Bi migration along the Σ5 (310)[001] symmetric tilt grain boundary in fcc Cu / r2SCAN (remark: this method missed its lab check) / ΔE_sub of Bi relative to the most stable Bi state there 0.09 eV / relative energy of the substitutional Bi–vacancy pair on Cu sites, referenced to the most stable Bi state there 0.00 eV